Q: What does rev-vdW-DF2 give for the band of the bend of OH bonded to Si (mixed with the Si-O stretch of OH bonded to Si; motion of the slab's own bonds; the lower in wavenumber of 2 such; 5 modes per cell) at the reacting site before the step O-H* + HfCl4 → O-HfCl3* + HCl on OH-terminated amorphous SiO2 (4.1 OH nm⁻²) (slab model with a cell area of 1.5 nm²) (remark: not checked against measurements; one small patch, and a learned potential made the glass)?
A: The surface-normal component of the infrared intensity per cell is 160 km/mol.